First-principles data

crystal & space group & case & functional & remark & surface energy [J/m2] \\
\hline
Al2Si2O7 & C2/m & (110) surface & r2SCAN & - & 0.75 \\
In$_{8}$NiSe$_{7}$ & R3m & (10-17) face, no spin & r²SCAN+rVV10 & - & 0.47 \\
double perovskite Ba$_{2}$MgMoO$_{6}$ & - & (111) face & r2SCAN & - & 1.22 \\
Ba$_{2}$C$_{3}$FLaO$_{9}$ & P2$_{1}$/m & (100) face & r2SCAN & - & 0.41 \\
CaCu$_{3}$O$_{4}$ & Pm-3n & (211) face & r²SCAN+U & - & 1.23 \\
La$_{6}$O$_{10}$ & C2/m & (20-1) face & r2SCAN & - & 0.78 \\
BeS & R3m & (11-20) surface & r2SCAN & - & 0.65 \\
GeMnRh & Pnma & (112) face & r2SCAN & - & 1.46 \\
Cd$_{2}$Cs$_{2}$HgTe$_{4}$ & Ibam & (112) face & r²SCAN+rVV10 & - & 0.34 \\
Bi2NiO4 & P4/ncc & (102) surface, no spin & r²SCAN+U & - & 0.68 \\
Ba2Ca3Si2N6 & C2/c & (11-2) surface & r2SCAN & - & 1.02 \\
Ba4RhPd3 & P-3m1 & (10-11) surface & r2SCAN & - & 0.63 \\
Ca$_{2}$CuO$_{8}$P$_{2}$ & C2/m & (001) face & r²SCAN+U+rVV10 & - & 0.57 \\
Zr2TaRe3 & R-3m & (10-11) surface & r2SCAN & - & 3.07 \\
Ga$_{3}$Ni$_{2}$Pt & Cmmm & (001) face, no spin & PBEsol & - & 1.44 \\
orthorhombic zinc germanium nitride & - & (210) face & r2SCAN & may be polar & 1.97 \\
Ba$_{9}$Hg$_{2}$Te$_{9}$ & I4/mmm & (001) face & r²SCAN+rVV10 & - & 0.25 \\
LaGa6 & P4/nbm & (101) surface & r2SCAN & - & 0.85 \\
GeSe$_{3}$Tb & P2$_{1}$/c & (101) face & r²SCAN+D4 & - & 0.48 \\
Li2HoYTe4 & P2/m & (10-1) surface & r²SCAN+rVV10 & - & 0.58 \\
C$_{2}$O$_{7}$S & P2$_{1}$ & (010) face & r²SCAN+rVV10 & - & 0.14 \\
Zn$_{5}$Zr & F-43m & (211) face & r2SCAN & - & 0.86 \\
Cu(HSO4)2 & P21/c & (011) surface & r²SCAN+U+rVV10 & - & 0.20 \\
LaBr2Cl & P21/m & (10-2) surface & r²SCAN+rVV10 & - & 0.29 \\